| crystal | theory | remark | single-path rate of place exchange between adatom and surface atom at 250 °C [s⁻¹] | single-path rate of place exchange between adatom and surface atom at 400 °C [s⁻¹] |
|---|---|---|---|---|
| one adsorbed Re atom on an Cu(110) substrate | transition-state theory on r²SCAN+rVV10 | this method missed its lab check on barriers; the adatom is metastable, as it's lower once it enters or rearranges the surface; functionals disagree on its spin; the prefactor is assumed, and may be tenfold off; only a scale, as the barrier is under 3 kT | 3.5e+11 | 5.8e+11 |